Simulation summary

Formula; System; Method; Remark; Defect-induced shift of the same atom's O K-edge onset [eV]; O K-edge XANES centroid shift (same atom, with defect minus without) [eV]
amorphous InGaZnO4 of low density (5.24 g/cm³); "O atom (neighbours Ga at 1.92 Å (which has 4 O), Ga at 1.94 Å (4 O), Zn at 2.00 Å (3 O), Zn at 2.34 Å (4 O); 2.68 Å from the defect) at an O vacancy (charge 0; the missing O was bonded to 2 In and 2 Zn; nearest metals In at 1.7 Å, Zn at 1.9 Å, In at 2.1 Å, Zn at 2.1 Å and Ga at 3.4 Å)"; r2SCAN with a full core hole; "such values missed their lab check; a learned potential made the glass"; -0.15; -0.25